Computed values

Pb5C4Ge (R3m); LDA; volume: 20.8 Å³/atom
monoclinic Si6TaVZr (P2), uniaxial [010] strain of +1.5%; PBE; density of states within about 0.2 eV of the Fermi level: 0.292 states/eV per atom; energy relative to the unstrained cell: 3.854 meV/atom; uniaxial stress, positive in tension: 5.641 GPa
NTi; PW91; bulk modulus: 278 GPa; vs measured: bulk modulus 270 GPa (polycrystal, 298 K)
wurtzite MgTe (P63mc); PBEsol; elastic constant C33: 56.20 GPa; elastic constant C44: 9.81 GPa